Computed values

tetragonal Hf5Mn4Cu (P4/mmm, tetragonal), +2.4% [110] uniaxial strain, lateral dimensions fixed / GGA-PBEsol / average nearest-neighbour interatomic distance: 2.696 Å / shortest Mn–X distance (X in the first shell): 2.653 Å / longest Mn bond length in the first coordination shell: 2.773 Å
Ba2ZnSeO6 (Fm-3m), +2.4% uniaxial strain along [001], other dimensions held / r²SCAN / average nearest-neighbour interatomic distance: 2.072 Å / shortest O–X distance (X in the first shell): 1.836 Å / longest O bond length in the first coordination shell: 1.854 Å
SnC9Si2 (P-4m2), +3.6% uniaxial strain along [110], other dimensions held / r²SCAN / average nearest-neighbour interatomic distance: 1.755 Å / shortest C–X distance (X in the first shell): 1.664 Å / longest C bond length in the first coordination shell: 1.851 Å
AuF, sheet, on the lattice of TlF / GGA-PBEsol / average nearest-neighbour interatomic distance: 2.088 Å / vertical height h between the lowest and highest atoms: 3.323 Å / mean bond length between the Au site and its 5 nearest neighbours: 2.463 Å
orthorhombic Pb5Si4C (Imm2, orthorhombic), at the lattice parameters of Sn5Si4C / r²SCAN / average nearest-neighbour interatomic distance: 2.475 Å / mean bond length between the Pb site and its 4 nearest neighbours: 2.827 Å
YSe (Pm-3m) / GGA-PBEsol (remark: doubtful) / average nearest-neighbour interatomic distance: 3.030 Å
trigonal GaAl5P5Sb (P3m1, trigonal), at the lattice parameters of GaAl5P5As / r²SCAN / average nearest-neighbour interatomic distance: 2.352 Å / mean bond length between the Sb site and its 4 nearest neighbours: 2.534 Å
cubic ScPtAgAl (F-43m, cubic), at the lattice parameters of ScPtCuAl / r²SCAN / average nearest-neighbour interatomic distance: 2.713 Å / mean bond length between the Ag site and its 8 nearest neighbours: 2.713 Å
Nb3Zr2W3 (Immm), +2.4% shear strain between [100] and [001] / r²SCAN / average nearest-neighbour interatomic distance: 2.725 Å / shortest W–X distance (X in the first shell): 2.699 Å / longest W bond length in the first coordination shell: 3.535 Å
orthorhombic HfSi2O6 (C222, orthorhombic), at the lattice parameters of GeSi2O6 / r²SCAN / average nearest-neighbour interatomic distance: 1.617 Å / mean bond length between the Hf site and its 4 nearest neighbours: 1.906 Å
orthorhombic Gd4PtHg2Ga (Pmmm, orthorhombic), -2.25% [010] uniaxial strain, lateral dimensions fixed / GGA-PBEsol / average nearest-neighbour interatomic distance: 3.053 Å / shortest Gd–X distance (X in the first shell): 3.004 Å / longest Gd bond length in the first coordination shell: 3.602 Å
monoclinic TaNb2Co2Al7 (Cm, monoclinic), +1.5% [010] uniaxial strain, lateral dimensions fixed / r²SCAN / average nearest-neighbour interatomic distance: 2.636 Å / shortest Ta–X distance (X in the first shell): 2.654 Å / longest Ta bond length in the first coordination shell: 2.904 Å
Ni2AgCu5 (Pmm2), -3% uniaxial strain along [100], other dimensions held / r²SCAN / average nearest-neighbour interatomic distance: 2.478 Å / shortest Ag–X distance (X in the first shell): 2.521 Å / longest Ag bond length in the first coordination shell: 2.788 Å
monoclinic Na5InF8 (C2/m, monoclinic), at the lattice parameters of Ag5InF8 / HSE06 / average nearest-neighbour interatomic distance: 2.185 Å / mean bond length between the Na site and its 6 nearest neighbours: 2.548 Å
monoclinic LiNb13O33 (C2/m, monoclinic), [100], [010] shear strain component = +1.5% / HSE06 (remark: doubtful: the cells may differ in a second way, such as a distortion that only some of them made, so their differences needn't come from the stated change) / average nearest-neighbour interatomic distance: 1.860 Å
monoclinic Ru3Pt2Ag (Cm, monoclinic), (001) biaxial strain, ε∥ = +1%, ε⊥ = 0 / r²SCAN / average nearest-neighbour interatomic distance: 2.653 Å / shortest Pt–X distance (X in the first shell): 2.623 Å / longest Pt bond length in the first coordination shell: 2.870 Å
tetragonal NbMnNi2 (I4/mmm, tetragonal), 120-degree spiral spin configuration / GGA-PBEsol / average nearest-neighbour interatomic distance: 2.548 Å
monoclinic PtAgF4 (C2/m, monoclinic) / GGA-PBEsol (remark: doubtful) / average nearest-neighbour interatomic distance: 2.007 Å / a-axis lattice constant: 7.162 Å / length of lattice vector b: 6.652 Å / c lattice constant: 3.846 Å / β (conventional cell): 97.99 ° / mean bond length between the Pt site and its 6 nearest neighbours: 2.184 Å
WPtSe2Te2, isolated sheet / GGA-PBEsol / average nearest-neighbour interatomic distance: 2.537 Å / vertical height h between the lowest and highest atoms: 3.515 Å / a-axis lattice constant: 3.492 Å / length of lattice vector b: 6.477 Å / mean bond length between the W site and its 8 nearest neighbours: 2.722 Å
HfO2 (P42/nmc), +1.6% uniaxial strain along [110], other dimensions held / HSE06 / average nearest-neighbour interatomic distance: 2.059 Å / shortest O–X distance (X in the first shell): 2.059 Å / longest O bond length in the first coordination shell: 2.612 Å
orthorhombic Sc2S2Se (Immm, orthorhombic), [001], [100] shear strain component = +3% / HSE06 / average nearest-neighbour interatomic distance: 2.568 Å / shortest Se–X distance (X in the first shell): 2.663 Å / longest Se bond length in the first coordination shell: 2.735 Å
monoclinic NaLiMgZrSe4 (P2/m, monoclinic), -1.5% [100] uniaxial strain, lateral dimensions fixed / HSE06 / average nearest-neighbour interatomic distance: 2.724 Å / shortest Zr–X distance (X in the first shell): 2.666 Å / longest Zr bond length in the first coordination shell: 2.721 Å
monoclinic BiCrCl6 (C2, monoclinic), ↑↑↓ / rVV10 / average nearest-neighbour interatomic distance: 2.427 Å
tetragonal TiAu4 (I4/m, tetragonal), +1.5% [100] uniaxial strain, lateral dimensions fixed / r²SCAN / average nearest-neighbour interatomic distance: 2.815 Å / shortest Ti–X distance (X in the first shell): 2.846 Å / longest Ti bond length in the first coordination shell: 2.946 Å
triclinic Cd2Hg2Te3S (P1, triclinic), -3% [001] uniaxial strain, lateral dimensions fixed / HSE06 / average nearest-neighbour interatomic distance: 2.652 Å / shortest Te–X distance (X in the first shell): 2.787 Å / longest Te bond length in the first coordination shell: 2.826 Å
monoclinic CdZn4SeTe4 (Cm, monoclinic), [0001], [1-100] shear strain component = +1.2% / r²SCAN / average nearest-neighbour interatomic distance: 2.610 Å / shortest Zn–X distance (X in the first shell): 2.458 Å / longest Zn bond length in the first coordination shell: 2.653 Å
CsKRhF6 (P3m1), +4.5% shear strain between [0001] and [1-100] / r²SCAN / average nearest-neighbour interatomic distance: 2.147 Å / shortest Rh–X distance (X in the first shell): 1.922 Å / longest Rh bond length in the first coordination shell: 1.935 Å
monoclinic La4Rh2Cu3Au (Cm, monoclinic), (001) biaxial strain, ε∥ = +2%, ε⊥ = 0 / GGA-PBEsol / average nearest-neighbour interatomic distance: 2.726 Å / shortest La–X distance (X in the first shell): 2.880 Å / longest La bond length in the first coordination shell: 3.402 Å
tetragonal NbSbTe (P4/nmm, tetragonal), at the lattice parameters of PuSbTe / GGA-PBEsol / average nearest-neighbour interatomic distance: 3.034 Å / mean bond length between the Nb site and its 9 nearest neighbours: 3.141 Å
orthorhombic WPt2Co (Cmcm, orthorhombic), at the lattice parameters of WRh2Co / GGA-PBEsol / average nearest-neighbour interatomic distance: 2.570 Å / mean bond length between the Pt site and its 12 nearest neighbours: 2.650 Å
3R-MoS2 (R3m, rhombohedral), [1-100], [0001] shear strain component = +3% / HSE06+D3 / average nearest-neighbour interatomic distance: 2.380 Å / shortest Mo–X distance (X in the first shell): 2.379 Å / longest Mo bond length in the first coordination shell: 2.383 Å
KCO2H (Cmcm), +2% biaxial strain in the (100) plane, other dimensions held / HSE06 / average nearest-neighbour interatomic distance: 1.522 Å / shortest K–X distance (X in the first shell): 2.878 Å / longest K bond length in the first coordination shell: 3.598 Å